formula  space group  method  result
monoclinic NiHf2S4  Cm  r2SCAN  band-gap shift per unit pressure -24.1 meV/GPa; calculated derivative of the band gap with respect to ln V 1.89 eV; calculated a_V (lowest direct gap) 1.46 eV; bulk modulus (K) 78.5 GPa
triclinic AgCu2MgO2(SeO4)2  P1  r2SCAN  band-gap shift per unit pressure -16.1 meV/GPa; calculated derivative of the band gap with respect to ln V 0.69 eV; calculated a_V (lowest direct gap) 0.46 eV; d ln μ/d ln V of the magnetic moment μ 0.17; bulk modulus (K) 43.1 GPa